Computed values

Zr<sub>3</sub>MgN<sub>4</sub> (#221), face: (4 1 0) by r2SCAN meta-GGA -> {410} Wulff area fraction 0.0 %